Simulation summary

crystal, case, method, remark, result
Zn_5 on clean monoclinic HfO₂(1̄11), "most favorable adsorption geometry found, cluster unreacted with the surface", PBEsol, the same calculation in r2SCAN+rVV10 missed its lab check, "E_b = [n E_adatom/slab − E_cluster/slab − (n − 1) E_slab]/n 0.33 eV; detachment energy of one atom to an isolated adatom 0.49 eV; excess energy per atom relative to the bulk metal 0.88 eV; per-atom atomisation energy of the adsorbed cluster into gas-phase atoms, leaving the clean slab 0.71 eV; fragmentation energy, N → 3 + 2 atoms, both fragments adsorbed 0.69 eV"
α-cristobalite SiO₂(101) surface with 4.9 single silanol groups per nm², "Cl atom (in Cl3HOTa; bonded to Ta; Cl-Ta 2.26 Å) of the adsorbed product of the step O-TaCl4* + H2O → O-TaCl3(OH)* + HCl (earlier: TaCl5 binds at O-H and loses Cl as HCl), adsorbed at an areal density of 0.61/nm²", r²SCAN ΔSCF on r²SCAN+rVV10 geometries, "its lab check passed, but had no case like this; the product may have lower forms", "Cl 2p3/2 binding energy (referenced to the vacuum level of the adsorbate-free surface, calibrated to one measured line) 205.50 eV"
a free-standing (100) film of 6 cation layers cut from polar orthorhombic (Pca21) ZrO2, "polar axis c, 1×2 cell, bare, doped with 1 Si for Zr per 51 Å² cell, dopants in the outermost cation layer", r²SCAN+rVV10, not checked against measurements, "energy of solution of silicon from α-cristobalite, releasing monoclinic ZrO₂ -0.084 eV per Si; doping-induced shift of the dopant-side vacuum level relative to the far-side vacuum level 0.87 eV"
the reaction 2 RuCp2(g) + 3 SiH3N(CH3)2(g) → Ru2Si3(s) + 3 CH3NCH2(g) + 10 C2H2(g) + 6 H2(g), -, optB88-vdW//rev-vdW-DF2, "this method missed its lab check, putting depositions too far uphill", "reaction energy (electronic) 21.64 eV; free energy of reaction, ΔG_r, at 200 °C and a partial pressure of 1 bar for each gas 9.92 eV; free energy of reaction, ΔG_r, at 300 °C and a partial pressure of 1 bar for each gas 7.80 eV; free energy of reaction, ΔG_r, at 400 °C and a partial pressure of 1 bar for each gas 5.66 eV"